Sc2O2S (space group P63/mmc), (0001) surface by r2SCAN+rVV10 (remark: about 0.5 eV more on a face of like energy) → semilocal electron affinity 3.19 eV, semilocal ionisation energy 5.54 eV